Within r²SCAN, ZrRu on AlGaSb2(001) is found to have an interface energy of 0.60 J/m².
Within r²SCAN, a TiNi contact to InAs(110) is found to have an interface energy of 0.50 J/m².
a NiSb$_2$ contact to GaN(0001) was studied in r²SCAN, where its interface energy equals 1.61 J/m².
a HfMo$_2$ contact to Si(001) was studied in r²SCAN, where its interface energy equals 0.30 J/m².
a RhGa contact to AlGaN$_2$(0001) was studied in r²SCAN, where its interface energy equals 1.94 J/m².
Within r²SCAN, an YIr contact to Si(001) is found to have an interface energy of -0.29 J/m².
Within r²SCAN, a V$_2$AlC contact to β-Ga$_2$O$_3$(100) is found to have an interface energy of -0.62 J/m².
Within r²SCAN, a VZn$_3$ contact to 3C-SiC(110) is found to have an interface energy of 2.39 J/m².
W5Si3 on Si(111), with segregated Zr was studied in r²SCAN, where its interface energy equals 0.86 J/m².
a VIr contact to 6H-SiC(0001) was studied in r²SCAN, where its interface energy equals 1.07 J/m².
Within r²SCAN, PdSi on Si(001), with segregated Au is found to have an interface energy of 0.94 J/m².
Within r²SCAN, a HfOs contact to InGaAs$_2$(001) is found to have an interface energy of 0.72 J/m².
TaGe2 on Cd2SeTe(110) was studied in r²SCAN, where its interface energy equals 1.40 J/m².
Within r²SCAN, Cr3Ga on c-BN(110) is found to have an interface energy of 4.08 J/m².
Within r²SCAN, Lu3Si5 on 4H-SiC(000-1) is found to have an interface energy of 1.29 J/m².
Within r²SCAN, a Zr$_6$FeAl$_2$ contact to Ge(111) is found to have an interface energy of -0.41 J/m².